Relaxed structures from a DFT study of interstitial N at the Si core of the basal 90° Shockley partial in SiC (P63mc)

They can include metastable forms and reference structures, such as a clean host or a free molecule. Learned potentials proposed many of the starting structures, and made any amorphous part.

The defect in the dipole's cell (C448NSi448, charge +1), relaxed in r2SCAN:
897
Lattice="19.5527 -20.1928 -1.5565 17.7566 20.1928 1.5522 0 0 12.3107" pbc="T T T"
Si 8.97 -2.385 -0.185
C 8.885 -5.503 -0.065
C 17.589 -17.958 -0.02
Si 19.381 -17.338 -0.013
C 19.461 -15.446 -0.014
Si 15.959 -14.773 -0.02
Si 21.25 -14.824 -0.013
C 15.979 -12.889 -0.017
C 21.285 -12.923 -0.013
Si 14.215 -12.257 -0.017
Si 19.516 -12.286 -0.013
Si 24.853 -12.316 -0.017
C 14.206 -10.389 -0.016
C 19.519 -10.396 -0.011
C 24.862 -10.405 -0.01
Si 12.429 -9.781 -0.02
Si 17.742 -9.761 -0.012
Si 23.08 -9.765 -0.009
Si 28.43 -9.763 -0.01
C 12.409 -7.91 -0.022
C 17.715 -7.871 -0.009
C 23.066 -7.855 -0.003
C 28.434 -7.831 -0.001
Si 8.879 -7.35 -0.039
Si 14.168 -7.277 -0.013
Si 19.483 -7.244 -0.005
Si 24.847 -7.215 0
Si 30.221 -7.193 -0.004
C 14.125 -5.401 -0.007
C 19.429 -5.354 0
C 24.812 -5.306 0.007
C 30.236 -5.259 0.001
Si 10.64 -4.884 -0.02
Si 5.404 -4.813 -0.023
Si 15.869 -4.746 -0.002
Si 21.192 -4.716 0.002
Si 32.064 -4.675 -0.003
Si 26.595 -4.646 0.026
C 10.649 -3.054 -0.007
C 5.486 -2.927 -0.02
C 15.77 -2.856 0.008
C 21.081 -2.82 0.005
C 32.134 -2.769 -0.007
Si 13.985 -2.252 0.007
Si 3.785 -2.239 0.009
Si 19.263 -2.204 0.007
Si 24.65 -2.15 0.027
Si 30.343 -2.063 0.001
C 13.786 -0.364 0.032
C 19.067 -0.318 0.013
C 24.41 -0.265 0.044
C 36.009 -0.299 -0.011
Si 22.578 0.344 0.031
C 26.522 -2.721 0.06
C 4.052 -0.347 0.069
Si 5.931 0.242 0.122
Si 11.992 0.23 0.074
N 28.38 0.019 1.011
Si 9.405 0.205 1.203
C 8.068 -3.027 1.362
Si 30.004 0.512 1.442
C 8.971 2.096 1.414
C 20.236 -17.98 1.53
C 22.123 -15.468 1.528
C 16.812 -15.426 1.519
Si 23.924 -14.855 1.522
Si 18.592 -14.805 1.523
C 13.331 -12.871 1.519
C 18.626 -12.91 1.525
C 23.954 -12.944 1.523
Si 16.862 -12.273 1.524
Si 22.179 -12.301 1.526
C 11.55 -10.404 1.519
C 16.86 -10.393 1.526
C 22.187 -10.402 1.529
C 27.537 -10.412 1.527
Si 9.772 -9.803 1.515
Si 15.085 -9.768 1.524
Si 20.405 -9.766 1.53
Si 25.756 -9.764 1.53
C 9.762 -7.94 1.506
C 15.059 -7.887 1.525
C 20.383 -7.867 1.533
C 25.752 -7.843 1.538
Si 11.526 -7.32 1.522
Si 16.82 -7.254 1.53
Si 22.157 -7.238 1.537
Si 27.536 -7.195 1.542
C 6.252 -5.457 1.514
C 11.504 -5.46 1.528
C 16.767 -5.37 1.536
C 22.106 -5.343 1.542
Si 8.025 -4.876 1.455
Si 13.237 -4.783 1.531
Si 18.52 -4.728 1.539
Si 23.877 -4.7 1.548
Si 29.333 -4.615 1.548
C 2.882 -2.872 1.54
C 13.164 -2.893 1.545
C 18.409 -2.835 1.545
Si 6.368 -2.359 1.525
Si 11.393 -2.308 1.528
Si 16.607 -2.216 1.549
Si 21.935 -2.193 1.549
Si 33.105 -2.163 1.527
C 1.342 -0.317 1.548
C 21.721 -0.308 1.547
C 33.383 -0.27 1.508
Si 19.911 0.322 1.549
Si 35.178 0.343 1.528
C 3.356 2.193 1.549
C 19.745 2.214 1.548
C 25.02 2.265 1.548
C 30.124 2.373 1.513
Si 5.186 2.794 1.544
Si 10.756 2.758 1.517
Si 21.491 2.854 1.547
Si 26.73 2.932 1.543
Si 31.896 2.942 1.522
C 5.252 4.695 1.536
C 10.691 4.661 1.533
C 16.073 4.713 1.545
C 21.41 4.739 1.543
C 26.696 4.807 1.535
C 31.943 4.815 1.527
Si 7.059 5.305 1.51
Si 12.473 5.317 1.542
Si 17.843 5.354 1.544
Si 23.162 5.386 1.542
Si 28.439 5.474 1.532
C 7.078 7.227 1.529
C 12.445 7.229 1.543
C 17.801 7.249 1.543
C 23.126 7.268 1.538
C 28.43 7.332 1.531
Si 10.655 7.854 1.541
Si 16.014 7.871 1.544
Si 21.347 7.881 1.54
Si 26.655 7.92 1.534
C 10.656 9.775 1.546
C 16.005 9.767 1.545
C 21.331 9.759 1.539
C 26.644 9.778 1.53
Si 14.227 10.407 1.547
Si 19.558 10.394 1.542
Si 24.866 10.383 1.534
C 24.863 12.249 1.531
C 19.569 12.285 1.544
Si 16.035 12.932 1.548
Si 21.344 12.897 1.54
C 21.384 14.779 1.541
Si 17.885 15.45 1.549
C 27.524 -5.271 1.559
C 23.768 -2.802 1.554
C 29.331 -2.67 1.553
C 11.155 -0.419 1.595
C 16.397 -0.331 1.566
Si 3.152 0.301 1.566
Si 14.573 0.286 1.588
Si 25.297 0.391 1.581
C 14.388 2.179 1.554
Si 16.16 2.822 1.55
C 14.245 12.316 1.55
C 16.086 14.828 1.55
C 17.996 17.347 1.554
Si 16.248 17.998 1.551
Si 27.416 -2.144 1.652
C 6.743 -0.524 1.757
C 27.208 -0.285 1.888
C 8.275 -0.527 2.471
Si 8.804 -2.357 2.905
Si 8.879 -7.338 3.041
C 8.874 -5.478 3.018
Si 10.613 -4.828 3.049
C 30.755 -0.217 2.968
Si 32.545 0.378 3.03
Si 7.945 2.718 2.972
C 7.957 4.641 3.027
C 17.575 -17.961 3.056
Si 19.371 -17.34 3.063
C 19.455 -15.448 3.063
Si 15.954 -14.778 3.058
Si 21.245 -14.825 3.064
C 15.978 -12.894 3.061
C 21.283 -12.924 3.065
Si 14.212 -12.268 3.06
Si 19.513 -12.288 3.065
Si 24.855 -12.319 3.06
C 14.207 -10.398 3.062
C 19.518 -10.398 3.068
C 24.863 -10.407 3.068
Si 12.432 -9.787 3.057
Si 17.741 -9.764 3.066
Si 23.078 -9.769 3.07
Si 28.43 -9.765 3.068
C 12.415 -7.921 3.056
C 17.714 -7.873 3.069
C 23.062 -7.863 3.075
C 28.434 -7.833 3.079
Si 14.17 -7.278 3.062
Si 19.482 -7.245 3.073
Si 24.84 -7.226 3.078
Si 30.222 -7.197 3.077
C 14.128 -5.402 3.066
C 19.426 -5.356 3.079
C 24.798 -5.326 3.088
C 30.237 -5.268 3.083
Si 5.404 -4.819 3.063
Si 15.869 -4.744 3.075
Si 21.189 -4.719 3.082
Si 26.579 -4.678 3.112
Si 32.065 -4.682 3.074
C 5.491 -2.941 3.072
C 10.571 -2.934 3.058
C 15.767 -2.851 3.084
C 21.074 -2.825 3.087
C 32.139 -2.778 3.07
Si 3.78 -2.249 3.079
Si 13.977 -2.245 3.089
Si 19.259 -2.204 3.085
Si 24.634 -2.173 3.1
Si 30.351 -2.09 3.06
C 3.97 -0.351 3.109
C 13.701 -0.364 3.144
C 19.057 -0.318 3.081
C 24.391 -0.286 3.072
C 36.005 -0.3 3.076
Si 5.765 0.239 3.146
Si 0.508 0.322 3.093
Si 17.253 0.311 3.092
Si 22.561 0.338 3.075
C 6.071 2.129 3.067
C 11.666 2.122 3.088
C 17.08 2.204 3.086
C 22.387 2.229 3.081
C 32.712 2.269 3.058
C 27.564 2.365 3.122
Si 2.493 2.829 3.091
Si 13.457 2.784 3.093
Si 18.836 2.84 3.083
Si 24.119 2.882 3.084
Si 34.494 2.879 3.067
Si 29.297 3.013 3.068
C 13.381 4.683 3.083
C 18.749 4.727 3.081
C 24.056 4.763 3.078
C 29.311 4.861 3.065
Si 9.762 5.278 3.067
Si 15.161 5.336 3.085
Si 20.508 5.368 3.079
Si 25.801 5.423 3.073
Si 31.081 5.452 3.068
C 9.76 7.208 3.078
C 15.124 7.24 3.083
C 20.467 7.256 3.078
C 25.779 7.294 3.07
Si 7.979 7.859 3.072
Si 13.334 7.863 3.084
Si 18.686 7.876 3.08
Si 24.001 7.895 3.073
Si 29.315 7.929 3.072
C 13.33 9.772 3.086
C 18.672 9.763 3.081
C 23.986 9.762 3.073
Si 11.55 10.423 3.085
Si 16.898 10.4 3.083
Si 22.212 10.386 3.077
C 16.914 12.299 3.085
C 22.215 12.266 3.078
C 11.56 12.352 3.091
Si 18.696 12.917 3.084
Si 23.987 12.868 3.07
Si 13.359 12.959 3.088
C 18.747 14.808 3.086
C 13.397 14.863 3.09
Si 20.534 15.426 3.083
Si 15.212 15.471 3.088
C 15.314 17.371 3.088
Si 18.906 17.979 3.093
C 26.481 -2.791 3.153
Si 11.822 0.222 3.19
Si 27.749 0.539 3.518
Si 8.339 0.213 4.293
Si 29.921 0.529 4.445
C 8.054 -3.006 4.495
C 8.799 2.081 4.503
C 20.23 -17.979 4.602
C 22.121 -15.467 4.602
C 16.807 -15.431 4.597
Si 23.922 -14.853 4.597
Si 18.588 -14.808 4.602
C 13.325 -12.884 4.597
C 18.624 -12.913 4.603
C 23.954 -12.943 4.599
Si 16.859 -12.277 4.602
Si 22.179 -12.301 4.604
C 11.55 -10.405 4.595
C 16.858 -10.395 4.604
C 22.187 -10.402 4.608
C 27.537 -10.415 4.604
Si 9.772 -9.804 4.588
Si 15.084 -9.768 4.6
Si 20.406 -9.766 4.607
Si 25.757 -9.766 4.609
C 9.763 -7.942 4.578
C 15.058 -7.886 4.602
C 20.383 -7.866 4.612
C 25.752 -7.844 4.617
Si 11.525 -7.317 4.585
Si 16.819 -7.253 4.608
Si 22.158 -7.236 4.615
Si 27.537 -7.199 4.625
C 6.253 -5.463 4.595
C 11.503 -5.454 4.581
C 16.765 -5.369 4.613
C 22.107 -5.34 4.623
C 27.522 -5.273 4.644
Si 8.016 -4.867 4.554
Si 13.243 -4.794 4.605
Si 18.519 -4.728 4.618
Si 23.879 -4.696 4.629
Si 29.319 -4.61 4.617
C 2.884 -2.866 4.62
C 13.179 -2.914 4.617
C 18.407 -2.835 4.624
C 23.771 -2.794 4.644
C 29.305 -2.626 4.614
Si 11.412 -2.361 4.628
Si 6.373 -2.3 4.608
Si 16.608 -2.216 4.624
Si 21.928 -2.186 4.629
Si 33.104 -2.169 4.6
C 1.355 -0.318 4.641
C 16.409 -0.33 4.63
C 21.693 -0.303 4.605
C 33.336 -0.274 4.587
Si 14.598 0.289 4.645
Si 19.893 0.323 4.616
Si 35.15 0.342 4.606
C 3.37 2.186 4.633
C 14.404 2.182 4.627
C 19.733 2.216 4.62
C 24.971 2.265 4.639
C 30.133 2.376 4.595
Si 10.687 2.685 4.601
Si 5.205 2.78 4.627
Si 16.168 2.825 4.625
Si 21.478 2.857 4.615
Si 31.891 2.937 4.599
Si 26.678 2.971 4.642
C 10.659 4.62 4.613
C 5.259 4.684 4.616
C 16.078 4.714 4.622
C 21.405 4.741 4.615
C 26.673 4.828 4.625
C 31.94 4.809 4.605
Si 7.067 5.291 4.589
Si 12.456 5.296 4.619
Si 17.846 5.355 4.621
Si 23.153 5.4 4.607
Si 28.433 5.455 4.611
C 7.081 7.218 4.607
C 12.438 7.217 4.621
C 17.803 7.25 4.62
C 23.123 7.277 4.61
C 28.43 7.319 4.611
Si 10.654 7.854 4.617
Si 16.016 7.871 4.621
Si 21.344 7.884 4.615
Si 26.654 7.914 4.608
C 10.656 9.774 4.622
C 16.006 9.767 4.622
C 21.329 9.761 4.616
C 26.643 9.773 4.605
Si 14.228 10.408 4.623
Si 19.557 10.394 4.62
Si 24.867 10.383 4.61
C 14.245 12.317 4.625
C 19.568 12.285 4.622
C 24.864 12.253 4.608
Si 16.035 12.933 4.624
Si 21.343 12.896 4.618
C 16.086 14.829 4.626
C 21.383 14.777 4.62
Si 17.885 15.451 4.625
C 17.995 17.35 4.631
Si 16.245 17.997 4.628
Si 27.343 -2.098 4.691
C 6.593 -0.404 4.687
Si 3.179 0.296 4.667
Si 25.083 0.363 4.656
C 11.026 -0.532 4.839
C 26.835 -0.26 4.881
C 9.483 -0.553 5.514
Si 8.971 -2.385 5.97
C 17.579 -17.962 6.131
Si 19.375 -17.341 6.14
C 19.458 -15.449 6.14
Si 15.947 -14.787 6.135
Si 21.248 -14.826 6.142
C 15.972 -12.899 6.139
C 21.284 -12.924 6.143
Si 14.21 -12.266 6.134
Si 19.514 -12.288 6.142
Si 24.853 -12.317 6.138
C 14.204 -10.395 6.137
C 19.518 -10.397 6.145
C 24.862 -10.406 6.146
Si 12.429 -9.781 6.133
Si 17.741 -9.763 6.142
Si 23.08 -9.765 6.147
Si 28.432 -9.77 6.145
C 12.409 -7.91 6.132
C 17.715 -7.872 6.146
Si 8.879 -7.351 6.115
Si 14.168 -7.276 6.141
Si 30.227 -7.209 6.144
C 8.885 -5.503 6.09
C 14.125 -5.401 6.148
C 30.248 -5.287 6.14
Si 10.64 -4.884 6.135
Si 5.404 -4.813 6.132
Si 32.069 -4.687 6.145
C 10.65 -3.054 6.148
C 5.486 -2.927 6.135
C 32.145 -2.78 6.137
Si 30.359 -2.112 6.125
C 35.989 -0.3 6.145
C 30.634 -0.217 6.054
Si 32.487 0.379 6.106
C 11.694 2.123 6.145
C 32.7 2.262 6.137
Si 7.956 2.721 6.091
Si 24.065 2.933 6.148
Si 34.486 2.873 6.146
Si 29.272 2.954 6.147
C 7.961 4.643 6.127
C 24.035 4.799 6.147
C 29.298 4.822 6.149
Si 9.763 5.282 6.147
Si 31.069 5.433 6.145
C 25.773 7.312 6.149
Si 7.979 7.858 6.149
Si 29.314 7.929 6.147
C 23.982 9.766 6.15
Si 23.987 12.865 6.149
C 23.067 -7.854 6.153
C 28.438 -7.843 6.155
Si 19.482 -7.244 6.15
Si 24.849 -7.215 6.156
C 19.426 -5.354 6.157
C 24.815 -5.304 6.168
Si 15.869 -4.745 6.153
Si 21.187 -4.715 6.16
Si 26.602 -4.648 6.198
C 15.772 -2.854 6.163
C 21.069 -2.818 6.167
Si 13.986 -2.251 6.163
Si 3.785 -2.24 6.164
Si 19.255 -2.2 6.164
Si 24.621 -2.138 6.198
C 13.789 -0.364 6.188
C 4.053 -0.348 6.224
C 19.054 -0.314 6.166
C 24.221 -0.274 6.16
Si 11.993 0.231 6.23
Si 0.491 0.323 6.164
Si 17.242 0.311 6.174
Si 22.476 0.344 6.159
C 6.102 2.138 6.183
C 17.075 2.204 6.167
C 22.351 2.239 6.158
C 27.516 2.351 6.199
Si 2.488 2.831 6.164
Si 13.471 2.796 6.157
Si 18.833 2.839 6.163
C 13.387 4.689 6.159
C 18.749 4.726 6.16
Si 15.165 5.339 6.16
Si 20.508 5.368 6.156
Si 25.784 5.449 6.151
C 9.761 7.21 6.155
C 15.127 7.241 6.16
C 20.468 7.257 6.156
Si 13.336 7.861 6.158
Si 18.686 7.876 6.159
Si 23.994 7.901 6.15
C 13.332 9.769 6.16
C 18.672 9.764 6.159
Si 11.552 10.417 6.161
Si 16.897 10.4 6.161
Si 22.209 10.388 6.155
C 11.565 12.34 6.164
C 16.913 12.3 6.163
C 22.214 12.267 6.156
Si 18.695 12.918 6.161
Si 13.361 12.954 6.164
C 18.746 14.809 6.163
C 13.401 14.858 6.165
Si 20.534 15.429 6.162
Si 15.212 15.47 6.164
C 15.314 17.371 6.164
Si 18.906 17.98 6.173
C 26.542 -2.713 6.264
Si 5.932 0.242 6.277
Si 27.149 0.544 6.524
Si 9.406 0.205 7.358
C 8.068 -3.028 7.517
Si 8.025 -4.876 7.61
Si 29.942 0.413 7.646
Si 25.052 0.541 7.609
C 8.971 2.096 7.569
C 20.235 -17.98 7.681
C 22.123 -15.468 7.682
C 16.814 -15.425 7.673
Si 23.924 -14.855 7.677
Si 18.593 -14.804 7.677
C 13.328 -12.872 7.674
C 18.626 -12.91 7.679
C 23.954 -12.943 7.678
Si 16.862 -12.273 7.676
Si 22.18 -12.299 7.681
C 11.55 -10.4 7.672
C 16.859 -10.392 7.678
C 22.188 -10.399 7.685
C 27.538 -10.414 7.683
Si 9.771 -9.801 7.67
Si 15.085 -9.767 7.676
Si 20.406 -9.764 7.684
Si 25.758 -9.764 7.685
C 9.761 -7.939 7.662
C 15.059 -7.887 7.678
C 20.385 -7.865 7.689
C 25.756 -7.842 7.693
Si 11.526 -7.319 7.677
Si 16.82 -7.253 7.685
Si 22.159 -7.234 7.692
Si 27.543 -7.203 7.697
C 6.252 -5.457 7.669
C 11.505 -5.46 7.684
C 16.766 -5.368 7.692
C 22.107 -5.338 7.699
C 27.549 -5.282 7.71
Si 13.237 -4.782 7.686
Si 18.519 -4.726 7.696
Si 23.878 -4.69 7.705
Si 29.375 -4.665 7.696
C 2.881 -2.872 7.695
C 13.165 -2.893 7.7
C 18.407 -2.832 7.705
C 23.759 -2.794 7.716
C 29.443 -2.762 7.695
Si 6.369 -2.359 7.68
Si 11.393 -2.308 7.683
Si 16.606 -2.215 7.706
Si 21.923 -2.182 7.708
Si 33.097 -2.169 7.681
Si 27.645 -2.137 7.747
C 1.341 -0.318 7.7
C 16.399 -0.329 7.726
C 21.679 -0.298 7.711
C 33.32 -0.272 7.658
Si 3.151 0.301 7.719
Si 14.575 0.287 7.745
Si 19.888 0.326 7.711
Si 35.147 0.342 7.678
C 3.355 2.192 7.703
C 14.389 2.18 7.71
C 19.73 2.218 7.704
C 30.096 2.296 7.68
C 24.912 2.395 7.704
Si 5.185 2.794 7.698
Si 10.757 2.758 7.673
Si 16.162 2.822 7.707
Si 21.471 2.863 7.7
Si 31.873 2.908 7.678
Si 26.653 3.023 7.699
C 5.252 4.694 7.691
C 10.692 4.66 7.689
C 16.075 4.713 7.701
C 21.403 4.745 7.698
C 31.926 4.788 7.685
C 26.668 4.863 7.701
Si 7.059 5.305 7.665
Si 12.474 5.316 7.697
Si 17.845 5.354 7.7
Si 23.148 5.405 7.696
Si 28.432 5.472 7.68
C 7.079 7.226 7.685
C 12.446 7.228 7.699
C 17.803 7.249 7.699
C 23.121 7.281 7.693
C 28.429 7.331 7.684
Si 10.657 7.853 7.696
Si 16.015 7.871 7.7
Si 21.343 7.885 7.695
Si 26.652 7.926 7.686
C 10.658 9.772 7.7
C 16.006 9.767 7.7
C 21.328 9.763 7.695
C 26.644 9.782 7.683
Si 14.227 10.406 7.701
Si 19.556 10.395 7.697
Si 24.864 10.384 7.689
C 24.862 12.25 7.686
C 14.244 12.316 7.704
C 19.568 12.286 7.699
Si 16.034 12.933 7.702
Si 21.343 12.898 7.695
C 16.084 14.829 7.704
C 21.384 14.78 7.697
Si 17.883 15.451 7.703
C 17.99 17.349 7.708
Si 16.24 17.997 7.704
C 11.156 -0.419 7.75
C 28.196 -0.266 7.803
C 6.744 -0.524 7.913
C 8.275 -0.527 8.626
Si 8.805 -2.357 9.06
Si 7.945 2.718 9.127
C 17.586 -17.957 9.21
Si 19.378 -17.337 9.218
C 19.459 -15.445 9.217
Si 15.968 -14.763 9.213
Si 21.248 -14.823 9.219
C 15.984 -12.883 9.216
C 21.284 -12.922 9.219
Si 14.217 -12.259 9.213
Si 19.515 -12.286 9.219
Si 24.855 -12.317 9.216
C 14.208 -10.392 9.214
C 19.518 -10.395 9.222
C 24.864 -10.405 9.223
Si 12.432 -9.785 9.212
Si 17.741 -9.762 9.22
Si 23.081 -9.764 9.225
Si 28.431 -9.766 9.225
C 12.415 -7.92 9.211
C 17.715 -7.871 9.223
C 23.069 -7.852 9.229
C 28.437 -7.837 9.236
Si 8.879 -7.337 9.197
Si 14.17 -7.277 9.216
Si 19.483 -7.243 9.228
Si 24.85 -7.212 9.232
Si 30.227 -7.206 9.239
C 8.874 -5.478 9.173
C 14.128 -5.402 9.221
C 19.428 -5.353 9.234
C 24.82 -5.301 9.237
Si 5.404 -4.819 9.218
Si 10.613 -4.828 9.204
Si 15.868 -4.743 9.23
Si 21.19 -4.713 9.239
Si 32.073 -4.687 9.235
Si 26.608 -4.644 9.233
C 5.491 -2.941 9.227
C 10.571 -2.934 9.213
C 15.767 -2.851 9.241
C 21.074 -2.818 9.248
C 32.156 -2.781 9.238
C 26.558 -2.71 9.226
Si 3.78 -2.249 9.234
Si 13.976 -2.245 9.245
Si 19.259 -2.201 9.246
Si 24.662 -2.131 9.218
Si 30.381 -2.106 9.24
C 36.001 -0.299 9.218
C 24.373 -0.242 9.194
C 30.732 -0.213 9.203
Si 0.506 0.322 9.241
Si 22.543 0.354 9.226
Si 32.543 0.382 9.215
C 6.071 2.129 9.222
C 11.667 2.122 9.244
C 17.081 2.204 9.246
C 22.36 2.242 9.242
C 32.72 2.27 9.215
C 27.537 2.384 9.238
Si 2.492 2.829 9.244
Si 13.458 2.784 9.249
Si 18.836 2.841 9.245
Si 34.5 2.879 9.221
Si 29.307 3.013 9.208
C 7.957 4.641 9.183
C 13.382 4.682 9.239
C 18.751 4.727 9.241
C 24.036 4.804 9.246
C 29.304 4.859 9.216
Si 9.762 5.278 9.223
Si 15.162 5.336 9.241
Si 20.509 5.369 9.24
Si 25.778 5.47 9.231
Si 31.081 5.452 9.222
C 9.76 7.208 9.233
C 15.125 7.24 9.239
C 20.469 7.258 9.237
C 25.77 7.326 9.226
Si 7.979 7.858 9.228
Si 13.335 7.862 9.239
Si 18.686 7.877 9.237
Si 23.992 7.906 9.233
Si 29.315 7.935 9.222
C 13.331 9.771 9.241
C 18.672 9.764 9.237
C 23.98 9.77 9.23
Si 11.551 10.42 9.241
Si 16.897 10.4 9.239
Si 22.208 10.39 9.233
C 11.562 12.347 9.247
C 16.913 12.3 9.241
C 22.213 12.269 9.233
Si 18.695 12.918 9.239
Si 23.986 12.869 9.225
Si 13.359 12.956 9.244
C 18.745 14.809 9.241
C 13.398 14.861 9.245
Si 20.533 15.427 9.238
Si 15.211 15.472 9.244
C 15.31 17.373 9.244
Si 18.903 17.979 9.247
C 30.25 -5.283 9.25
C 3.97 -0.351 9.262
C 13.702 -0.363 9.301
C 19.063 -0.315 9.254
Si 5.765 0.239 9.3
Si 11.822 0.222 9.346
Si 17.256 0.312 9.257
Si 27.649 0.568 9.314
Si 24.068 2.938 9.251
Si 8.339 0.213 10.449
Si 9.772 -9.802 10.746
C 9.762 -7.941 10.735
Si 11.525 -7.317 10.741
C 11.503 -5.454 10.737
Si 8.016 -4.867 10.709
C 8.054 -3.006 10.651
C 26.851 -0.258 10.724
C 33.378 -0.271 10.742
Si 30.047 0.605 10.736
C 8.798 2.081 10.659
C 30.182 2.445 10.742
Si 7.066 5.291 10.745
C 20.235 -17.977 10.758
C 22.123 -15.465 10.757
C 16.819 -15.42 10.753
Si 23.923 -14.852 10.752
Si 18.597 -14.801 10.757
C 13.334 -12.86 10.752
C 18.628 -12.908 10.758
C 23.954 -12.942 10.754
Si 16.865 -12.269 10.757
Si 22.18 -12.299 10.758
C 11.55 -10.4 10.751
C 16.86 -10.389 10.759
C 22.188 -10.399 10.762
C 27.537 -10.413 10.76
Si 15.085 -9.765 10.756
Si 20.407 -9.763 10.762
Si 25.757 -9.762 10.763
C 15.058 -7.884 10.758
C 20.386 -7.863 10.766
C 25.754 -7.838 10.77
Si 16.82 -7.253 10.763
Si 22.162 -7.231 10.769
Si 27.538 -7.189 10.773
C 6.253 -5.463 10.75
C 16.766 -5.369 10.769
C 22.116 -5.333 10.774
C 27.525 -5.253 10.784
Si 13.243 -4.794 10.76
Si 18.519 -4.728 10.773
Si 23.89 -4.683 10.776
Si 29.326 -4.602 10.778
C 2.884 -2.866 10.775
C 13.178 -2.915 10.772
C 18.407 -2.835 10.781
C 23.799 -2.775 10.775
C 29.317 -2.607 10.775
Si 11.412 -2.362 10.783
Si 6.372 -2.299 10.763
Si 16.608 -2.217 10.781
Si 21.949 -2.183 10.78
Si 33.113 -2.164 10.769
Si 27.374 -2.102 10.807
C 6.592 -0.404 10.842
C 1.356 -0.317 10.791
C 16.41 -0.331 10.79
C 21.748 -0.297 10.788
Si 3.179 0.297 10.819
Si 14.598 0.288 10.802
Si 19.919 0.325 10.789
Si 35.174 0.344 10.758
Si 25.116 0.396 10.773
C 3.37 2.187 10.787
C 14.405 2.182 10.783
C 19.74 2.216 10.786
C 24.98 2.288 10.769
Si 10.687 2.685 10.756
Si 5.205 2.78 10.782
Si 16.168 2.825 10.783
Si 21.483 2.857 10.788
Si 26.666 3.034 10.76
Si 31.933 2.973 10.753
C 10.658 4.62 10.768
C 5.259 4.685 10.771
C 16.078 4.714 10.779
C 21.408 4.742 10.781
C 31.959 4.836 10.761
C 26.669 4.869 10.757
Si 12.456 5.297 10.775
Si 17.846 5.355 10.779
Si 23.154 5.403 10.785
Si 28.435 5.481 10.758
C 7.081 7.219 10.763
C 12.438 7.217 10.776
C 17.803 7.25 10.777
C 23.123 7.28 10.777
C 28.43 7.337 10.761
Si 10.654 7.854 10.773
Si 16.016 7.872 10.777
Si 21.344 7.885 10.776
Si 26.652 7.924 10.767
C 10.657 9.775 10.779
C 16.006 9.768 10.778
C 21.328 9.762 10.773
C 26.642 9.78 10.763
Si 14.227 10.408 10.779
Si 19.556 10.395 10.776
Si 24.866 10.387 10.767
C 14.244 12.318 10.783
C 19.567 12.285 10.777
C 24.863 12.255 10.764
Si 16.035 12.933 10.78
Si 21.342 12.897 10.774
C 16.085 14.83 10.782
C 21.383 14.778 10.775
Si 17.884 15.452 10.781
C 17.993 17.351 10.786
Si 16.243 17.998 10.783
C 11.025 -0.532 10.994
C 9.482 -0.554 11.669
Si 27.927 0.683 11.837
C 30.794 -0.184 12.249
C 27.569 2.429 12.24
Si 7.956 2.721 12.247
Si 0.502 0.324 12.319
Si 17.248 0.31 12.331
Si 32.58 0.392 12.277
C 6.101 2.139 12.338
C 11.693 2.123 12.3
C 17.079 2.203 12.325
C 22.389 2.232 12.324
C 32.729 2.282 12.294
Si 2.49 2.833 12.32
Si 13.47 2.796 12.312
Si 18.837 2.838 12.323
Si 24.119 2.888 12.325
Si 34.507 2.886 12.304
Si 29.322 3.055 12.284
C 7.961 4.644 12.282
C 13.386 4.689 12.314
C 18.75 4.725 12.318
C 24.056 4.768 12.317
C 29.319 4.889 12.297
Si 9.762 5.282 12.302
Si 15.164 5.34 12.315
Si 20.509 5.367 12.318
Si 25.798 5.438 12.317
Si 31.092 5.468 12.3
C 9.761 7.211 12.31
C 15.125 7.242 12.315
C 20.468 7.256 12.314
C 25.778 7.304 12.309
Si 7.979 7.859 12.305
Si 13.335 7.862 12.314
Si 18.686 7.876 12.315
Si 23.999 7.899 12.312
Si 29.316 7.935 12.304
C 13.331 9.77 12.317
C 18.672 9.764 12.315
C 23.984 9.765 12.307
Si 11.552 10.419 12.32
Si 16.897 10.4 12.317
Si 22.211 10.387 12.311
C 11.565 12.343 12.329
C 16.914 12.3 12.319
C 22.214 12.267 12.311
Si 18.696 12.918 12.317
Si 23.987 12.866 12.305
Si 13.361 12.956 12.324
C 18.746 14.809 12.319
C 13.402 14.861 12.329
Si 20.534 15.429 12.317
Si 15.214 15.471 12.324
C 15.319 17.37 12.326
Si 18.907 17.98 12.328
